As measured, VS (phase not stated) has a formation enthalpy of -45 kcal/mol (298 K). We ran r2SCAN-L on VS (vanadium(II) sulfide) (P-6m2, hexagonal) and found that its energy of formation is -1.0 eV per atom. We ran LDA on Al3BP2As2 (Pmm2) and found that its lowest optical phonon at the zone centre (negative if imaginary) is 72.73 cm⁻¹. When NaCP (Cc, monoclinic) is calculated with r²SCAN, the volume is 23 Å³ per atom. We ran r2SCAN+SOC on HfSeH2 (Pmn21) and found that its volume is 12 Å³ per atom.